Simulation summary

| compound | space group | system | theory | computed Eg [eV] | experiment |
|---|---|---|---|---|---|
| tetragonal vanadium palladium silicide (VPdSi) | P4/nmm | on the lattice of TiPdSi | DFT-PBEsol | 0.00 | - |
| wurtzite zinc monosulfide | P6₃mc | -2% uniaxial strain along [0001] | DFT-PBE | 2.15 | unstrained ZnS (2H, P63mc): band gap 3.91 eV (2 K, gap at Gamma) |